Q: What does GGA-PBEsol give for a neutral vacancy on the chromium sublattice (next to 8 Cr) in V3Cr5 (Im-3m) (cell size N_atoms = 32)?
A: The average DOS within approximately ±0.4 eV of the Fermi level is 0.941 states/eV per atom.

Q: What does HSE give for a neutral vacancy on the oxygen sublattice (site 3 of 6) in Mg3Ga2O6 (R3m) (vs. pure elements, 33 atoms/cell) (remark: doubtful: it includes the strain energy of another functional's geometry)?
A: The formation energy E_f is 4.19 eV.

Task: estimate the SevenNet-l3i5+D3(BJ) (machine-learned potential) result for BaOsF6 (R-3m) (remark: without LO-TO splitting).
Answer: highest Γ-point phonon frequency 609 cm^-1

Task: estimate the SCAN0 result for Sc5AgSe8 (F-43m).
Answer: calculated bandgap energy 3.09 eV

Task: estimate the SevenNet-0 (machine-learned potential) result for a (101) slab of SrBe2N2 (I4/mcm) (film thickness 8.9 Å).
Answer: surface energy σ 0.82 J m⁻²

Task: estimate the optB86b-vdW result for substitutional tin on the silicon site in BeAg2SiS4 (I-4) (1-in-5 replacement).
Answer: calculated widest gap in the density of states around EF 1.742 eV and calculated E_LUMO − E_HOMO 1.742 eV

Q: What does r²SCAN give for F substituting for O (5-fold site) in Sr2CrNbO6 (C2/m) (1 in 18) (remark: not the ground state)?
A: The energy of substitution is 0.37 eV.

Q: What does r2SCAN+D4 give for RbTlC2O6 (R-3)?
A: The calculated widest gap in the density of states around EF is 2.308 eV and the calculated E_LUMO − E_HOMO is 2.308 eV.